[rev-vdW-DF2] O(ads) on Ir(211) predosed with O to 7.7 atoms per nm², 1.82 nm² of surface per periodic cell: adsorbate net charge from Bader charge analysis = -0.73 e, work function change upon adsorption, ΔΦ = 0.04 eV, wavenumber of the stiffest harmonic adsorbate mode = 484 1/cm